{"formula": "divanadium pentoxide", "sg": "C2/m", "case": "chlorine on the oxygen site (3-fold site), 1 out of 20", "xc": "r²SCAN+rVV10", "substitution energy [eV]": 2.3}
{"formula": "Mg3Be3NiO8", "sg": "C2/m", "xc": "PBEsol", "remark": "doubtful", "electron effective mass [electron masses]": 0.89}
{"formula": "In3GaNAs3", "sg": "Cm", "case": "(010) facet, film thickness 6.0 Å", "xc": "r²SCAN", "electron affinity [eV]": 4.4}
{"formula": "FeCo3Ga2", "sg": "P4/mmm", "xc": "HSE06", "computed band gap [eV]": 0.0}
{"formula": "HfZr4Zn", "sg": "P4/mmm", "case": "(110) facet, film thickness 6.6 Å", "xc": "r²SCAN+SOC", "density of states within about 0.2 eV of the Fermi level [states/eV per atom]": 1.341}
{"formula": "CuAg3Cd2Si2Te8", "sg": "C2", "xc": "PBEsol", "remark": "doubtful: the gap is so narrow that the bands may be inverted", "hole mass (harmonic mean over directions) [m_e]": 0.107}
{"formula": "Ba4P2S", "sg": "I4_1/amd", "case": "nitrogen on the phosphorus site, 1 out of 8", "xc": "PBEsol", "substitution energy [eV]": 1.6}
{"formula": "magnesium zirconium trioxide", "sg": "R-3", "case": "lithium on the magnesium site, 1 out of 8", "xc": "r²SCAN", "net spin moment of the cell [μB]": 1, "largest spin moment on one atom [μB]": 0.122}
{"formula": "L12 Ni3Sn", "sg": "Pm-3m", "xc": "LDA (VWN)", "density of states within about 0.4 eV of the Fermi level [states/eV per atom]": 0.865}
{"formula": "Fr4RbBr5", "sg": "Immm", "xc": "PBEsol", "remark": "doubtful", "hole mass (harmonic mean over directions) [m_e]": 1.522}
{"formula": "NbW2Ta", "sg": "Immm", "xc": "PBEsol", "density of states within about 0.4 eV of the Fermi level [states/eV per atom]": 0.738, "shear modulus (Hill average) [GPa]": 81.17, "Young's modulus (Hill average) [GPa]": 220.2, "Poisson's ratio (Hill average)": 0.357, "longitudinal speed of sound in a polycrystal [km/s]": 4.746, "transverse speed of sound in a polycrystal [km/s]": 2.240}
{"formula": "HfCrAs", "sg": "P31m", "case": "iron on the chromium site, 1 out of 9", "xc": "PBEsol", "density of states within about 0.4 eV of the Fermi level [states/eV per atom]": 0.676, "spin polarisation near the Fermi level [%]": 2.06, "net spin moment of the cell [μB]": 0.668, "largest spin moment on one atom [μB]": 1.197}